DFT results

Within transition-state theory on optB88-vdW//r2SCAN+rVV10 (no better than guessing on published processes), the initial uptake of tricarbonyl(trimethylenemethane)ruthenium after the inhibitor bis(dimethylamino)dimethylsilane (100 Pa; a layer with a one-molecule gap in each cell wherever it stays, which leaves SiOCH with none) on bare Ru(0001) versus methylated amorphous SiO2 (a model of SiOCH), with 2.8 Si-CH3 and 1.4 OH per nm² (precursor at 10 Pa) (remark: r2SCAN+rVV10 missed its lab check on sticking probabilities; first steps on ideal surfaces, not a film's selectivity; one patch of a glass that a learned potential made; the limits are for a further step that takes 1 s or no time; the slab may have a lower form; this approach missed its lab check on selectivity; uptake on Ru(0001) may be too high; uptake on SiOCH may be too low) is found to have a lower limit of log10 of the uptake rate on Ru(0001) over that on SiOCH (250 °C) of 7.5, a lower limit of log10 of the uptake rate on Ru(0001) over that on SiOCH (350 °C) of 7.0, a upper limit of log10 of the uptake rate on Ru(0001) over that on SiOCH (250 °C) of 9.1 and a upper limit of log10 of the uptake rate on Ru(0001) over that on SiOCH (350 °C) of 10.5.
Within HSE06 on r2SCAN+rVV10 geometries, antipolar orthorhombic HfO2 (space group Pbca) in which gadolinium and titanium substitute for 12.5% and 6.25% of the cations, respectively, and 3.12% of the oxygen sites are left empty to compensate (zero stress, one Hf26Gd4Ti2O62 special quasirandom structure (SQS)) (remark: not checked against measurements; the polar phase is strongly distorted; 4f levels left out) is found to have a highest filled level relative to the polar Pca21 phase's (aligned at the anions) of -0.07 eV and a lowest empty level relative to the polar Pca21 phase's (aligned at the anions) of 0.13 eV.
A Zn(Si)-F(i) pair in c-Si (charge +1, C1 symmetry, local vibrational mode: the only one, mainly a stretch of Si-F) was studied in HSE06 at r2SCAN's lattice, where its harmonic wavenumber (64-site cell, one k-point) equals 766 cm-1.
Within r²SCAN, F interstitial defect in amorphous InGaZnO4, cooling rate = 270 K/ps (site occupied as fluoride at defect charge -1, F bound 2.06 Å from Ga and 2.21 Å from In, electron chemical potential at the CBM, ½F2 reference state) (remark: a learned potential made the glass; not checked against measurements; one site in one model; includes a lasting rearrangement of the glass) is found to have a formation energy (charge -1) of -3.14 eV.
Within DD-RSH-CAM, the point defect Ag(In) in bixbyite In2O3 (substitutional on Wyckoff letter d (multiplicity 24), surrounded by 6 oxygen atoms averaging 2.19 Å away) is found to have a lowest stable charge of -1 e.
Within HSE06-D3//r2SCAN+rVV10, Pt(MeCp)Me3 adsorbed on chlorinated monoclinic HfO2(-111), with 2.3 terminal Cl and 6.9 bridging Cl per nm² (coverage 0.76 per nm², intact) (remark: not checked against measurements) is found to have an adsorption energy (negative if bound) of -0.79 eV.
A vacancy of Si in Si2N2O (Cmc21) (charge -3, spin 1/2, about C1 symmetry, nucleus: Si with 3 N at 1.63 to 1.77 Å and 1 O at 1.65 Å, 3.01 Å from the atom with the most spin) was studied in PBEsol on HSE06 geometries (remark: the isotropic part lacks core polarization), where its isotropic ²⁹Si hyperfine coupling a equals 11.5 MHz and its axial ²⁹Si hyperfine coupling b (A∥ = a + 2b) equals 0.72 MHz.
Within HSE06 on r2SCAN geometries, an O atom (bonded to 3 In and 1 Ga at 1.89 to 2.33 Å) in non-crystalline In–Ga–Zn oxide with [In]:[Ga]:[Zn] = 10:1:1 (quenched sample no. 3, free of defects) (remark: such values missed their lab check; a learned potential made the glass) is found to have a quadrupole coupling C_Q of ¹⁷O of 3.94 MHz.
an interstitial B solute at the [001] Σ5 (310) symmetric tilt grain boundary in C1 NiSi2 (Γ = 1/0.92 atoms/nm²) was studied in r²SCAN (remark: not checked against measurements), where its segregation energy from an interstitial site in bulk NiSi2 (negative if bound) (most stable site) equals -3.47 eV.
the reaction Al(C2H5)F* → AlF* + C2H5* on Al/Rh-terminated RhAl(110) was studied in optB88-vdW//rev-vdW-DF2 (remark: the same calculation in rev-vdW-DF2 missed its lab check), where its activation barrier from the adsorbed reactant equals 0.69 eV.
Within r²SCAN, a Zn atom (bonded to 4 O; 3.00 Å from the defect) at an O vacancy (charge +2; the missing O was bonded to 3 Ga; nearest metals Ga at 2.4 Å, Ga at 2.5 Å, Ga at 2.6 Å, Ga at 2.8 Å and Zn at 3.0 Å) in amorphous Ga-Zn oxide (Ga:Zn = 2:1) (remark: such values missed their lab check; a learned potential made the glass; includes a lasting rearrangement of the glass) is found to have a quadrupole coupling C_Q of ⁶⁷Zn of -18.5 MHz and a field-gradient asymmetry η of 0.30.
the reaction Rh(acac)3* + H* → Rh(acac)2* + Hacac* on Rh(111) precovered with 7.6 H per nm² (1.57 nm² cell, Hacac: acetylacetone (enol), acac: acetylacetonate) was studied in harmonic transition-state theory on optB88-vdW//rev-vdW-DF2 (remark: the same calculation in rev-vdW-DF2 missed its lab check on clean surfaces' barriers; the barrier may be too high, as the path starts above the reactants' lowest state; DFT didn't follow the whole path; may be too fast, as any rise to the separated fragments isn't counted), where its log10 of the forward rate constant in s⁻¹ (200 °C, per site at unit coverages) equals -4.3, its log10 of the forward rate constant in s⁻¹ (300 °C, per site at unit coverages) equals -0.9 and its log10 of the forward rate constant in s⁻¹ (400 °C, per site at unit coverages) equals 1.5.
the conversion of surface-bound SiCl3N(C(CH3)(NCH(CH3)2))(CH(CH3)2) to surface-bound SiCl2N(C(CH3)(NCH(CH3)2))(CH(CH3)2) plus one chlorine adatom on the cobalt/silicon-terminated (100) face of CoSi was studied in harmonic transition-state theory on RPBE//rev-vdW-DF2 (remark: a lower, chelated state may have been missed; the reactant is unbound in this method, so this means little), where its log10 of the forward rate constant in s⁻¹ (200 °C) equals 4.7, its log10 of the forward rate constant in s⁻¹ (300 °C) equals 6.2 and its log10 of the forward rate constant in s⁻¹ (400 °C) equals 7.2.
Within harmonic transition-state theory on rev-vdW-DF2, cyclo[CCHCHCHCHCH]* → cyclo[CCCHCHCHCH]* + H* on Ir(211) (remark: this method missed its lab check on barriers) is found to have a log10 of the forward rate constant in s⁻¹ (200 °C) of 4.1, a log10 of the forward rate constant in s⁻¹ (300 °C) of 5.7, a log10 of the forward rate constant in s⁻¹ (400 °C) of 6.8 and a log10 of the backward rate constant in s⁻¹ (300 °C, per site at unit coverages) of 4.8.
Within r2SCAN on r2SCAN+rVV10 geometries, a free-standing TiO2(110) thin film (rutile, P42/mnm, 4 cation layers) (2×1 surface unit cell, area 38 Å², HF adsorbed on both sides, 4 on each) (remark: not checked against measurements; these methods wrongly put other TiO2 phases below rutile) is found to have an energy relative to the bulk rutile (P42/mnm) phase and free HF at 0 K of -294.8 meV per cation.
Within r2SCAN on r2SCAN+rVV10 geometries, a surface Ta atom (bonded to 10 Ta, and to Al of the adsorbate; level with the adsorbate-free surface's top heavy atom; one of 2 alike) beside reacted AlCl3 (split into Al (on Ta) and 3 × Cl (on Ta)) on clean (110) surface of tantalum (coverage = 0.81/nm2) (remark: other products may be lower) is found to have a Bader charge of Ta (ground state) of -0.20 e and a Bader charge of Ta (with the core hole, counting its charge) of -1.03 e.
Within ωB97M-V/C-PCM//B3LYP-D4, the aqueous-phase attack of the H2F3⁻ ion that cleaves the Si–N bond of Si(NHSiH3)2(OH)-NHSiH3 (a cluster representing silicon nitride) (3 additional explicit water molecules, 1 M etchant, associative mechanism) (remark: this method missed its lab check; the change with temperature is unreliable; ωB97M-V's Si-N barriers are far below those from measured etch rates) is found to have a log10 of the Eyring rate per bond in s⁻¹ (80 °C, 1 mol/L of etchant) of 2.7.
Within detailed balance with unit sticking on optB88-vdW//rev-vdW-DF2, HN(CH3)2 adsorbed on Si-terminated ZrSi2(021) (axes c < a < b) (remark: the same calculation in rev-vdW-DF2 missed its lab check on binding energies) is found to have a log10 of the desorption rate constant in s⁻¹ (200 °C) of 6.8, a log10 of the desorption rate constant in s⁻¹ (300 °C) of 8.6 and a log10 of the desorption rate constant in s⁻¹ (400 °C) of 9.7.
Within RPBE ΔSCF on r2SCAN+rVV10 geometries, a Cl atom (bonded to 3 Ru of the surface; one of 3 alike) of reacted Si2Cl6 (split into ClSi (on Ru), 3 × Cl (on Ru) and Cl2Si (on Ru)) on clean (0001) surface of ruthenium (coverage = 0.99/nm2) (remark: its lab check passed, but had no case like this; other products may be lower) is found to have a core-level Cl 2p3/2 binding energy (from the Fermi level, calibrated to one measured line) of 198.94 eV.
Within PBEsol, monoclinic (P21/c) Hf0.5Zr0.5O2 with Be on 3.12% of the cation sites and compensating vacancies on 1.56% of the O sites (clamped to the polar phase's (001) plane at +2% biaxial strain, in its own lowest orientation, one quasi-random Zr16Hf15BeO63 cell) (remark: not checked against measurements) is found to have a shortest edge of the pseudocubic cell of 5.121 Å, a middle edge of the pseudocubic cell of 5.133 Å and a longest edge of the pseudocubic cell of 5.342 Å.
Within LAK on r2SCAN geometries, an O atom (bonded to 1 In, 1 Ga and 1 Zn at 1.83 to 2.07 Å) in non-crystalline In–Ga–Zn oxide with [In]:[Ga]:[Zn] = 1:1:2 (quenched sample no. 5, free of defects) (remark: such values missed their lab check; a learned potential made the glass) is found to have a quadrupole coupling C_Q of ¹⁷O of 5.31 MHz.
Within transition-state theory with Eckart tunneling on PW6B95-D3(BJ)//ωB97X-D3(BJ), the exchange reaction SiCl4(g) + SiH3N(CH3)2(g) → SiCl3N(CH3)2(g) + SiH3Cl(g) (remark: not checked against measurements; part of the path wasn't followed, so the barrier may be higher) is found to have a log10 of the rate constant in cm³ molecule⁻¹ s⁻¹ (100 °C, high-pressure limit) of -25.3, a log10 of the rate constant in cm³ molecule⁻¹ s⁻¹ (200 °C, high-pressure limit) of -23.3, a log10 of the rate constant in cm³ molecule⁻¹ s⁻¹ (300 °C, high-pressure limit) of -22.0 and a log10 of the rate constant in cm³ molecule⁻¹ s⁻¹ (400 °C, high-pressure limit) of -21.0.
Within r²SCAN, an O(N)-V(N) pair in wurtzite AlN (q = 0) (remark: such values missed their lab check, which had only other elements) is found to have an initial-state Al 2p binding-energy shift from the perfect crystal (one atom 1.0 Å from the defect's centre) of 0.29 eV, an initial-state Al 2p binding-energy shift from the perfect crystal (one atom 1.9 Å from the defect's centre) of 0.19 eV, an initial-state Al 2p binding-energy shift from the perfect crystal (mean over 2 atoms 2.4 Å from the defect's centre) of 0.56 eV, an initial-state Al 2p binding-energy shift from the perfect crystal (mean over 2 atoms 3.2 Å from the defect's centre) of 0.07 eV and an initial-state Al 2p binding-energy shift from the perfect crystal (one atom 3.3 Å from the defect's centre) of 0.27 eV.
Within r2SCAN + T-matrix and Boltzmann transport, Li on Ge's site in diamond-cubic Ge (Fd-3m) (charge -1, 2 unpaired electrons, no free-carrier scattering, 1e20 defects/cm³) (remark: this method missed its lab check on dopants that give free carriers; leaves out scattering by the defect's spin or reorientation; rough, as its electronic state depends on the k-points; rough, as an atom is too loosely held to be harmonic) is found to have a lattice thermal conductivity at 300 K (free paths limited by boundaries to 20 nm) of 5.85 W/(m K), a lattice thermal conductivity at 300 K (free paths limited by boundaries to 100 nm) of 9.41 W/(m K) and a lattice thermal conductivity at 300 K (free paths limited by boundaries to 1000 nm) of 13.4 W/(m K).
Within harmonic transition-state theory on r2SCAN+rVV10//rev-vdW-DF2, the reaction SiF2* → SiF* + F* on W(110) (remark: the same calculation in rev-vdW-DF2 missed its lab check on barriers) is found to have a log10 of the forward rate constant in s⁻¹ (200 °C) of 10.4, a log10 of the forward rate constant in s⁻¹ (300 °C) of 10.8, a log10 of the forward rate constant in s⁻¹ (400 °C) of 11.1, a log10 of the backward rate constant in s⁻¹ (300 °C, per site at unit coverages) of 6.5 and a log10 of the reaction probability per collision from the gas (300 °C) of 0.0.
the gas-phase reaction [B(NCO)3]2 → 2 B(NCO)3 was studied in r2SCAN-D4//PBE0-D3(BJ) (remark: not checked against measurements; the dimer is a loose pair), where its dissociation enthalpy at 298 K equals 19.8 kJ/mol.
Within r2SCAN+rVV10//rev-vdW-DF2, the SiH2Cl2 adsorbate on the Si termination of TiSi2(111) (C54 structure) with an existing bromine adlayer of 8.8 atoms nm⁻² (slab cell with a surface area of 1.36 nm²) (remark: the same calculation in rev-vdW-DF2 missed its lab check on clean surfaces; the surface itself rearranges; the layer rearranges into a lower form than its reference; an adsorbed state may be short-lived; the search may have missed a lower arrangement of the layer; may include a further rebuilding of the surface; the layer is metastable; it binds differently on the clean surface) is found to have a change in adsorption energy from the clean surface (positive if weaker) of 0.15 eV.
Within HSE06 ΔSCF on r2SCAN geometries, Sb on B's site in cubic BAs (F-43m) (charge +2, atom: As with 3 B at 2.05 Å and 1 Sb at 2.46 Å, 2.5 Å from the defect) (remark: such values missed their lab check) is found to have a core-level As 3d binding-energy shift (relative to the perfect crystal) of 1.32 eV.
An In atom (bonded to 6 O at 2.06 to 2.51 Å) in a-In-Zn-O (cation ratio In:Zn = 2:1) (quenched sample no. 1, free of defects) was studied in LAK on r2SCAN geometries (remark: such values missed their lab check, which had only other elements; a learned potential made the glass; the sign means little, as η is near 1), where its quadrupole coupling C_Q of ¹¹⁵In equals 191 MHz.
polar orthorhombic HfO2 (space group Pca2_1) with 12.5% of the cations replaced by In and 12.5% by Nb (zero stress, one Hf24In4Nb4O64 special quasirandom structure (SQS)) was studied in r2SCAN+rVV10, where its density equals 9.622 g/cm³ and its effective polar phonon frequency equals 301 cm-1.
boron-doped zinc blende Al0.67Sc0.33N, 12.5 at.% on the cation sublattice (zero stress, one Al26Sc16B6N48 special quasirandom structure (SQS)) was studied in r2SCAN+rVV10, where its effective coordination number of Al equals 4.0, its mean bond length of Al equals 1.902 Å, its effective coordination number of Sc equals 4.0, its mean bond length of Sc equals 2.073 Å, its effective coordination number of B equals 3.4 and its mean bond length of B equals 1.583 Å.
The point defect Sn(i) in Ta2N (P-31m, trigonal) was studied in PBEsol on r2SCAN geometries (remark: not checked against measurements), where its solution energy (against bulk Sn) equals 9.02 eV.